{"formula": "MoW2(117) surface", "sg": "Fmmm", "xc": "r2SCAN meta-GGA", "workfunction [eV]": 4.31}
{"formula": "Al2Ni6Tb3(510) surface", "sg": "Im-3m", "case": "NSP calculation", "xc": "r2SCAN meta-GGA", "E_surf [J/m2]": 1.69}